At the r²SCAN level, Ti5Fe4Al [P4/mmm] shows a real part of the dielectric function at 633 nm of 3.3 and an Im(ε) at 633 nm of 22. According to r2SCAN+rVV10, Sb3As [#25] has a real part of the dielectric function at 633 nm of -3.2 and an Im(ε) at 633 nm of 38. At the r2SCAN+rVV10 level, KPaS2 [#166] shows a real part of the dielectric function at 633 nm of 1.5 and an Im(ε) at 633 nm of 5.7. According to r2SCAN+rVV10, FeRuS2 [P-4m2] has a real part of the dielectric function at 633 nm of 4.5 and an Im(ε) at 633 nm of 17. According to r²SCAN, ScMg2Au2 [#59] has a real part of the dielectric function at 633 nm of -6.9 and an Im(ε) at 633 nm of 14. At the r²SCAN level, Ni3PtN [#221] shows a real part of the dielectric function at 633 nm of -5.0 and an Im(ε) at 633 nm of 13. At the r²SCAN level, Ba3YSb2O9 [#164] shows a real part of the dielectric function at 633 nm of 4.1 and an Im(ε) at 633 nm of 1.1. At the r2SCAN+rVV10 level, Ba2C2At [#15] shows a real part of the dielectric function at 633 nm of 1.2 and an Im(ε) at 633 nm of 2.6. According to r²SCAN, In2Al [#140] has a real part of the dielectric function at 633 nm of -44 and an Im(ε) at 633 nm of 20. According to r²SCAN, Ag2Au2Zn7 [#12] has a real part of the dielectric function at 633 nm of -20 and an Im(ε) at 633 nm of 18. According to r²SCAN, LaMg2Au4Al [#166] has a real part of the dielectric function at 633 nm of -11 and an Im(ε) at 633 nm of 19. At the r²SCAN level, Hf2RuAu [P4/mmm] shows a real part of the dielectric function at 633 nm of -2.4 and an Im(ε) at 633 nm of 13. According to r²SCAN, Ni6RhPd [#123] has a real part of the dielectric function at 633 nm of -16 and an Im(ε) at 633 nm of 26. At the r²SCAN level, half-Heusler MgNiSb [F-43m] shows a real part of the dielectric function at 633 nm of -2.1 and an Im(ε) at 633 nm of 5.3. At the r²SCAN level, CuPdSe4 [#12] shows a real part of the dielectric function at 633 nm of -15 and an Im(ε) at 633 nm of 20. At the r²SCAN level, LaNiIrSnP [#129] shows a real part of the dielectric function at 633 nm of 0.51 and an Im(ε) at 633 nm of 16.